Calculated properties

r2SCAN+rVV10 predicts that a surface W atom (bonded to 10 W, and to Hf and I of the adsorbate; level with the adsorbate-free surface's top heavy atom; one of 4 alike) beside intact adsorbed HfI4 on bare W(110) slab (coverage = 0.88/nm2) (remark: partly dissociated, with a bond stretched by over 18%) has a W-W bond length (min) of 2.68 angstrom, a largest bond length d(W–W) of 3.22 angstrom, a bond length between surface W and adsorbate Hf of 2.75 angstrom and a bond length between surface W and adsorbate I of 2.89 angstrom.